First-principles data

formula; symmetry; functional; V_zz at the Gd nucleus [×10²¹ V/m²]; asymmetry parameter η of the Gd EFG tensor; Gd quadrupolar coupling constant C_Q (absolute value) [MHz]; frequency of the uppermost Gd NQR line [MHz]; V_zz at the Be nucleus [×10²¹ V/m²]; asymmetry parameter η of the Be EFG tensor
Gd2Be2GeO7; P-421m; r2SCAN meta-GGA; -23.4; 0.01; 718; 359; -0.45; 0.65